DFT results

[r2SCAN+rVV10] In4I3Cl2 (C2/m): volume = 33.7 A^3/atom
[r2SCAN with spin–orbit coupling] magnesium fluoride (MgF2) (I41/amd, No. 141): valence-band spin-splitting energy = 0.00 meV, α (VB spin splitting) = 0.00 eV Å, spin-splitting energy ΔE (CB) = 0.00 meV, spin-splitting coefficient αCB = 0.00 eV Å